Calculated properties

[DFT (r2SCAN)] Cu₃AuGe (space group No. 63): mean Bader charge (Cu) = 0.15 e, mean Bader charge (Au) = -0.44 e, mean Bader charge (Ge) = -0.01 e
[r²SCAN+rVV10] Sr6Bi2AsSe (space group P21/c): mean Bader charge (Sr) = 1.36 e, mean Bader charge (Bi) = -2.17 e, mean Bader charge (As) = -2.15 e, mean Bader charge (Se) = -1.66 e
[DFT (r2SCAN)] Ba2PtRhO6 (space group C2/m): mean Bader charge (Ba) = 1.62 e, mean Bader charge (Pt) = 1.54 e, mean Bader charge (Rh) = 1.49 e, mean Bader charge (O) = -1.05 e
[DFT (r2SCAN)] Pd₂RuTe₂ (space group No. 72): mean Bader charge (Pd) = -0.12 e, mean Bader charge (Ru) = -0.12 e, mean Bader charge (Te) = 0.18 e